Simulation summary

Task: estimate the r²SCAN result for ordered PbS0.25Se0.5Te0.25 [#121].
Answer: volumetric mass density 5.836 g/cc, average nearest-neighbor distance ⟨dNN⟩ 2.920 Å, cell length a 6.878 Å, c 13.79 Å and average of the 4 shortest interatomic distances from the Pb site 2.985 Å

Task: estimate the GW (G0W0@PBEsol) result for ordered GaSe0.5S0.5 [#160] (+2% (0001) biaxial strain).
Answer: theoretical E_gap 1.7 eV